Computed values

## Ca6N3I2Cl (space group P-3m1)
a fit to the RPA's screening (on r2SCAN's bands) results
inverse range of the screening: 1.28 Å⁻¹